First-principles data

| Crystal | Symmetry | Theory | net spin moment [μ_B/atom] |
|---|---|---|---|
| Li2Rh4ZnGa | R-3m, No. 166 | r2SCAN | 0.00 |
| Na2CrO3 | Fddd, No. 70 | r2SCAN | 0.00 |
| Eu2PH2 | P-3m1 | r2SCAN | 0.00 |
| La2Co3Zn14 | R-3m | r2SCAN | 0.00 |
| RbAu2SbP2 | C2/c | r2SCAN+rVV10 | 0.00 |
| vanadium monoxide | Amm2, No. 38 | r2SCAN | 0.00 |
| Tl2CrF6 | P-3m1, No. 164 | r2SCAN | 0.00 |
| U4Re7Si6 | Im-3m | r2SCAN | 0.14 |